| Compound | System | Method | Remark | Result |
|---|---|---|---|---|
| low-density a-InGaZnO₄ (5.24 g/cm³) with interstitial F | fluoride site at q = -1, bond lengths F–Zn 2.04 Å and F–In 2.20 Å, E_F at the CBM, referenced to ½F₂ | r²SCAN | a learned potential made the glass; not checked against measurements; one site in one model | defect formation energy, q = -1 -3.26 eV |
| surface-bound SiCH₃ on (210)-oriented TiSi (silicon termination, axial lengths b < c < a) | - | rev-vdW-DF2 | this method missed its lab check | formation energy relative to CH₄(g), SiH₄(g) and H₂(g) 0.13 eV |
| F at an interstitial site in amorphous In-Ga-Zn oxide (In:Ga:Zn = 2:1:3 at. ratio) | at a site where it rests at charge -1 as a fluoride ion, with F bonded to Zn at 1.99 Å, Zn at 2.00 Å, Zn at 2.34 Å, Zn at 2.36 Å, Fermi level at the conduction band minimum, against ½F2 | HISS | a learned potential made the glass; not checked against measurements; one site in one model; includes a lasting rearrangement of the glass | defect formation energy, q = -1 -3.39 eV |
| cyclo[CCH(O)CCHCHCH] adsorbed on Mo(111) | - | RPBE//rev-vdW-DF2 | the same calculation in rev-vdW-DF2 missed its lab check | formation energy relative to H₂O(g), CH₄(g) and H₂(g) 7.40 eV |
| SiH₃SiH₂ adsorbed on Rh(111) with an Si precoverage of 9.9 nm⁻² | 1.01 nm² surface supercell | RPBE//rev-vdW-DF2 | the same calculation in rev-vdW-DF2 missed its lab check on clean surfaces | ΔE_form (ref. SiH₄(g) and H₂(g)) -0.26 eV |
| oxygen vacancy near the a-HfO₂/a-InGa₃Zn₂O₈ interface | at a depth of 4.0 Å in amorphous InGa₃Zn₂O₈ from interface 2, with 1 Ga and 3 In nearest neighbors, E_F = E_VBM of a-InGa₃Zn₂O₈, relative to molecular O₂ | HISS | one site in one model; includes a wider rearrangement of the stack; not converged with the cell's size; not checked against measurements | formation energy (q = 0) 2.94 eV |
| Si₂ on the mixed cobalt/silicon-terminated CoSi (100) surface | - | r2SCAN+rVV10//rev-vdW-DF2 | the same calculation in rev-vdW-DF2 missed its lab check; the slab's lower magnetic state isn't used | ΔE_form (ref. SiH₄(g) and H₂(g)) -0.85 eV |
| Cl at an interstitial site in amorphous In-Ga-Zn oxide (In:Ga:Zn = 4:1:1 at. ratio) | at a site where it rests at charge -1 as a chloride ion, with Cl bonded to Zn at 2.31 Å, Zn at 2.52 Å, In at 2.63 Å, Fermi level at the conduction band minimum, against ½Cl2 | DD-PBE0 | a learned potential made the glass; not checked against measurements; one site in one model; includes a lasting rearrangement of the glass | defect formation energy, q = -1 -1.23 eV |
| surface-bound CCN on PtSi (011) in the b < a < c axis setting, Si-terminated | - | r2SCAN+rVV10//rev-vdW-DF2 | the same calculation in rev-vdW-DF2 missed its lab check | formation energy relative to CH₄(g), NH₃(g) and H₂(g) 4.97 eV |
| Si-terminated hexagonal MoSi₂(101̄1) with adsorbed SiFI₂ | - | r2SCAN+rVV10//rev-vdW-DF2 | the same calculation in rev-vdW-DF2 missed its lab check; an adsorbate has partly split | E_f (vs. HF(g), SiH₄(g), HI(g), H₂(g)) -3.88 eV |
| F interstitial in amorphous In-Ga-O (In:Ga = 2:1) | averaged across sites, E_F at the CBM, relative to half the F₂ energy | DD-PBE0 | a learned potential made the glass; not checked against measurements | defect formation energy, q = -1 -3.13 eV |
| chlorine substituting for oxygen in amorphous indium gallium zinc oxide (In:Ga:Zn = 3:2:1) | O site with Ga–O = 1.97 Å and In–O = 2.12, 2.19, 2.22 Å before defect formation, E_F = E_CBM, chemical potentials from ½Cl₂ and ½O₂ | HSE06 (relaxed in HSE06) | a learned potential made the glass; not checked against measurements; one site in one model | defect formation energy, q = +1 2.13 eV; defect formation energy, q = -1 4.31 eV |
| substitutional N on the O site in amorphous In-Ga-O (In:Ga = 1:2) | averaged over sites, Fermi level at E_C, chemical potentials from ½N₂ and ½O₂ | HSE06 (relaxed in HSE06) | a learned potential made the glass; not checked against measurements, and a related check on crystals missed | defect formation energy, q = +1 5.67 eV; defect formation energy, q = 0 4.71 eV; defect formation energy, q = -1 3.53 eV |
| atomic hydrogen adsorbed on the Si-terminated (111) surface of CoSi₂ with 6.3 preadsorbed iodine atoms per nm² | 1.12 nm² surface supercell | rev-vdW-DF2 | this method missed its lab check on clean surfaces; the layer rearranges into a lower form than its reference | formation energy with H₂(g) as the reference state -0.27 eV; change in E_ads with respect to the pristine surface (positive = less strongly bound) 0.09 eV |
| Al/Co-terminated CoAl(110) with adsorbed cyclo-CCCHCHCH | - | optB88-vdW//rev-vdW-DF2 | the same calculation in rev-vdW-DF2 missed its lab check | ΔE_form (ref. CH₄(g) and H₂(g)) 5.86 eV |
| SiF₂N(CH₃)₂ on Si-terminated MnP-type RhSi(011), axes b < a < c | - | rev-vdW-DF2 | this method missed its lab check | formation energy, gas references CH₄, NH₃, SiH₄, HF and H₂ -3.22 eV |
| Ir(CH₃C(O)CC(CH₃)O)(C₂H₄)₂ adsorbate on the Ir(211) slab | - | rev-vdW-DF2 | this method missed its lab check | ΔE_form (ref. Ir(s), CH₄(g), H₂O(g), H₂(g)) 6.43 eV |
| Ir(CH3NC(CH2)NCH3)(CO)2 adsorbed on Si-terminated IrSi(011) (axes b < a < c) | - | rev-vdW-DF2 | this method missed its lab check | formation energy E_f with respect to solid iridium and gaseous CH₄, NH₃, H₂O and H₂ 6.01 eV |
| adsorbed H atom on Ni/Si-terminated NiSi(111) in the presence of preadsorbed Si (13.0 atoms nm⁻²) | 1.16 nm² surface supercell | rev-vdW-DF2 | this method missed its lab check on clean surfaces | formation energy with H₂(g) as the reference state -0.44 eV; change in E_ads with respect to the pristine surface (positive = less strongly bound) 0.16 eV |
| O at an interstitial site in amorphous In-Ga-Zn oxide (In:Ga:Zn = 1:1:2 at. ratio) | peroxide configuration when the defect charge is 0, one O coordinated by Ga (1.94 Å) and two Zn (1.98, 2.24 Å), the other by two Zn (2.09, 2.22 Å), Fermi energy at the conduction band edge, relative to ½O₂ | r²SCAN | a learned potential made the glass; not checked against measurements, and a related check on crystals missed; a single hole may be bound too weakly; one site in one model | defect formation energy, q = -1 -0.27 eV |
| CHCHCHCHCH on Cu(111) | - | rev-vdW-DF2 | this method missed its lab check | ΔE_form (ref. CH₄(g) and H₂(g)) 6.70 eV |
| adsorbed CH₃C(CH₂)NCCH₃ on Al-terminated θ-CuAl₂(001) | - | optB88-vdW//rev-vdW-DF2 | the same calculation in rev-vdW-DF2 missed its lab check | formation energy relative to CH₄(g), NH₃(g) and H₂(g) 3.77 eV |
| CCHCH(O)CH2CC adsorbed on W(110) | - | optB88-vdW//rev-vdW-DF2 | the same calculation in rev-vdW-DF2 missed its lab check | formation energy relative to CH₄(g), H₂O(g) and H₂(g) 3.35 eV |
| F interstitial in amorphous Ga-Zn-O (Ga:Zn = 1:1) | site occupied as fluoride at defect charge -1, Zn cations 1.97, 2.08 and 2.25 Å from F, electron chemical potential at the CBM, ½F₂ reference state | HISS | a learned potential made the glass; not checked against measurements; one site in one model | defect formation energy, q = -1 -3.88 eV |
| CNH adsorbed on Mo/N-terminated β-Mo2N(001) | - | r2SCAN+rVV10//rev-vdW-DF2 | the same calculation in rev-vdW-DF2 missed its lab check; the program warned about an electronic state | formation energy relative to CH₄(g), NH₃(g) and H₂(g) 1.09 eV |
| MeCp adsorbed on Si-terminated ZrSi2(021) (axes c < a < b) | - | rev-vdW-DF2 | this method missed its lab check | ΔE_form (ref. CH₄(g) and H₂(g)) 5.39 eV |
| hydrogen interstitial near the heterointerface of an amorphous HfO₂ film on amorphous InGaZnO₄ | in a-HfO₂ 3.3 Å from interface 2, bound to 1 O at charge +1, to 1 Hf + 1 In at charge -1, Fermi energy at the a-InGaZnO₄ valence-band edge, against the isolated H₂ molecule | r²SCAN | one site in one model; its depth differs with its charge; not checked against measurements | formation energy (q = -1) 3.34 eV |
| substitutional N on the O site in amorphous In-Ga-O (In:Ga = 1:1) | O site with O–Ga bonds of 1.85, 1.88 and 2.04 Å before defect formation, ε_F at the CBM, μ = ½E(N₂) and ½E(O₂) | HSE06 (relaxed in HSE06) | a learned potential made the glass; not checked against measurements, and a related check on crystals missed; one site in one model | defect formation energy, q = +1 4.74 eV; defect formation energy, q = 0 4.57 eV; defect formation energy, q = -1 3.77 eV |
| an O vacancy near the interface of amorphous HfO2 on amorphous InGaZn4O7 | 1.8 Å into the amorphous InGaZn4O7 from interface 1, at a site bonded to 1 Ga + 1 In + 2 Zn, Fermi level at the VBM of amorphous InGaZn4O7, against O2 molecules | r²SCAN | one site in one model; a lower structure may be missing; not checked against measurements | formation energy (q = +2) -0.68 eV |
| Ti(cyclo[CCHCHCHCH])Cp adsorbed on N/Ti-terminated TiN(100) | - | r2SCAN+rVV10//rev-vdW-DF2 | the same calculation in rev-vdW-DF2 missed its lab check | formation energy, ΔE_form, using solid Ti, CH₄ gas and H₂ gas as references 10.69 eV |
| SiClI2 adsorbed on Si/Ti-terminated Ti5Si3(0001) | - | r2SCAN+rVV10//rev-vdW-DF2 | the same calculation in rev-vdW-DF2 missed its lab check; run without spin, with rev-vdW-DF2's change with spin added; the program warned about an electronic state; some starts fell apart, so it may be short-lived | E_f (vs. HCl(g), SiH₄(g), HI(g), H₂(g)) -5.52 eV |
| F interstitial defect in amorphous Ga₂O₃ | site where it relaxes to a fluoride ion in charge state -1, F coordinated to two Ga atoms at 1.92 and 2.12 Å, E_F at the CBM, relative to ½F₂ | HISS | a learned potential made the glass; not checked against measurements; one site in one model | defect formation energy, q = -1 -4.32 eV |